First-principles data

At the B1WC level, a neutral Ge interstitial in VGeO4 [I-4] (30-atom cell) shows a calculated HOMO-LUMO energy gap ΔE$_{HL}$ of 1.886 eV, a total spin magnetic moment of the cell of 7 μB and a maximum spin magnetic moment on a single atom of 1.812 μB.

According to r²SCAN, Zr5RuCo4 [P4/mmm] has a V/N of 17 Å3/atom.

At the r²SCAN level, Ni$_2$AgIn$_2$(11$\bar{2}$0) [No. 156] (8.6 Å thick layer) shows a workfunction of 4.4 eV.

At the GGA-PBEsol level, an I atom occupying a Te lattice site in MgZn$_3$Se$_3$Te [No. 156] (substituted fraction x = 1/4) shows a substitutional energy of 0.9 eV.

At the HSE level, CuAg3Zn2Si2Te8 [C2] shows a calculated bandgap energy of 0.9 eV.

According to r²SCAN, GaAl3As2SbP [Pm] has a V/N of 24 Å3/atom.

At the PET-OMat-S (machine-learned potential) level, PtPd$_4$Cu$_4$ [No. 139] shows a Voigt–Reuss–Hill shear modulus of 50.81 GPa, an aggregate Young's modulus Y (VRH) of 138.1 GPa, a c$_{11}$ of 250.1 GPa, a c$_{12}$ of 101.7 GPa, a c$_{13}$ of 143.4 GPa and a c$_{33}$ of 190.4 GPa.

At the GGA-PBEsol level, a neutral Ru-on-Al antisite (next to 8 Al, 4 Co, 1 Cu and 1 Ru) in RuCo3CuAl3 [P4mm] (32-atom cell) shows a near-Fermi-level density of states (DOS, window half-width ≈ 0.4 eV) of 0.795 states/eV per atom, a degree of spin polarisation around E$_F$ of -48.44 %, a total spin magnetic moment of the cell of 15.72 μB and a maximum spin magnetic moment on a single atom of 1.690 μB.

According to HSE06@PBE, NaMgSb(100) [No. 129] (11.5 Å thick layer) has a calculated minimum direct band gap of 1.447 eV.

According to SevenNet-l3i5 (machine-learned potential), ZrTiTe4 [C2/m] (remark: doubtful: it includes the strain energy of another functional's geometry) has an E$_f$ of -0.8 eV per atom.

According to PBEsol+DMFT, a neutral Sc vacancy in ScTi3 [P63/mmc] (24-atom cell) has a largest long-lived d-shell local moment in the paramagnetic state of 0.244 μB and a largest instantaneous d-shell magnetic moment of 1.712 μB.

At the HSE level, NbV$_4$Mn$_5$(101) [No. 123] (8.5 Å thick layer) shows a calculated bandgap energy of 0.0 eV.

At the HSE level, RbTlCdSe$_2$(010) [No. 12] (4.4 Å thick layer) shows a VBM depth below vacuum of 4.3 eV.

At the GW (G0W0 from r²SCAN) level, BeAg2SiSe4 [I-4] shows a calculated bandgap energy of 2.5 eV.

According to r²SCAN, Hf$_4$MoPd(110) [No. 123] (7.0 Å thick layer) has an avg. NN distance r$_{NN}$ of 2.774 angstrom, a film thickness (nucleus to nucleus) of 4.658 angstrom and a minimum interatomic distance of 2.717 angstrom.

At the vdW-DF2 level, Rh2Pt4In3Sn5 [Pm] shows a near-Fermi-level density of states (DOS, window half-width ≈ 0.4 eV) of 0.385 states/eV per atom.